Calculated properties

LaZn(110)/calcium fluoride (110) interface, fit 2 by r²SCAN+rVV10 → shortest film–substrate distance 2.52 angstrom, interface dipole Δ 2.41 eV
interface of Si0.96875Ge0.03125 with Si0.875Ge0.125, strained to Si0.5Ge0.5 (110) by HSE06 with spin–orbit coupling → conduction band step from the first layer to the second layer 0.0485 eV, valence band step from the second layer to the first layer -0.0469 eV, computed band gap of the first layer 0.977 eV, computed band gap of the second layer 0.979 eV
Zr3O(0001)/Bi2Te2S(0001) interface by r²SCAN+rVV10 → shortest film–substrate distance 2.74 angstrom, interface dipole Δ 0.0912 eV
P6/mmm YSi2(11-20) on P21/m Ta2Se3(10-1) by r²SCAN+rVV10 → work of separation (WoS) 0.660 J/m^2, shortest film–substrate distance 2.71 angstrom, work function difference (film minus the substrate) -0.816 eV
Pm-3m FeNi3(110) on Pm-3m RbCaF3(110) by r²SCAN+rVV10 (remark: this method failed a lab check: work of separation) → work of separation (WoS) 1.00 J/m^2
TlInS2 (space group R-3m, No. 166) by r²SCAN → K_0 54 GPa
BN on PtSeS by HSE06 with r²SCAN's spin-orbit shift → computed band gap of the bottom layer 2.11 eV, computed band gap of the top layer 5.65 eV
palladium(111) on a X1 oxyorthosilicate-structured lanthanum oxyorthosilicate (100) substrate by r²SCAN+rVV10 → interface spacing 2.27 angstrom